Simulation summary

orthorhombic GeSi₂ (010) (space group Imm2), hydrogen-terminated film, 17.7 Å thick
functional: HSE06@PBE
computed smallest direct gap: 1.447 eV